First-principles data

Q: What does HSE06 give for AgGaSi3H2Cl3 in No. 2?
A: The calculated minimum direct band gap is 3.03 eV.

Q: What does r2SCAN give for Sr3In in No. 62 (remark: the magnetic order is undecided)?
A: The net spin moment is 0.2 μB per atom.

Q: What does r2SCAN+rVV10 give for AcSBr in No. 166?
A: The calculated VBM–CBM gap is 3.7 eV.

Task: estimate the r2SCAN result for the (001) face of NiCu16ZnGe6 in No. 6 (NSP calculation).
Answer: γ_surf 1.0 J/m^2

Task: estimate the r2SCAN result for the (10-2) face of La8LuSc7SbAsSe12S8Br2 in No. 1.
Answer: γ_surf 0.7 J/m^2

Task: estimate the HSE06 result for K6PdI4 in No. 167.
Answer: calculated VBM–CBM gap 1.7 eV

Task: estimate the r2SCAN result for the (010) face of Tm2BeO4 in No. 62.
Answer: γ_surf 1.4 J/m^2

Task: estimate the r2SCAN result for K2NaY2(AsO4)3 in I41/acd.
Answer: r2SCAN electronic dielectric constant 2.96

Task: estimate the r2SCAN+rVV10 result for ordered Cs2Mg0.5Cd2.5TeS3 in No. 4.
Answer: calculated VBM–CBM gap 2.5 eV

Q: What does r2SCAN+rVV10, against HSE06's band edges give for an As-for-Se substitution in ordered Mg0.75Cd0.25Se in No. 121?
A: The donor energy level below the bottom of the conduction band is 2.40 eV, the acceptor level above the VBM is 1.34 eV, the depth of the defect's deepest level from the nearer band edge is 1.34 eV, the acceptor PL peak energy is 1.28 eV and the classical capture barrier is 0.89 eV.

Task: estimate the r2SCAN result for Cs2NaGdHF5 in No. 107.
Answer: cell volume per atom 19 Å³ per atom

Experiment gives Ca2Ge7O16 (P-4b2) an optical gap of 5.5 eV (powder, diffuse reflectance).
Task: estimate the HSE06 result for Ca2Ge7O16 in No. 117.
Answer: calculated minimum direct band gap 5.09 eV and calculated band gap with SOC 5.06 eV

Task: estimate the r2SCAN result for PbBi6O8(SO4)3 in No. 2.
Answer: enthalpy of formation -1.4 eV/atom

Task: estimate the r2SCAN result for NbSbO5 in No. 9.
Answer: cell volume per atom 12 Å³ per atom

Q: What does HSE06 give for beta-strontium orthosilicate?
A: The calculated minimum direct band gap is 6.47 eV.

Task: estimate the r2SCAN, from the Fermi surface result for MgCu2-type HfMo2.
Answer: direction-averaged plasma frequency 5.13 eV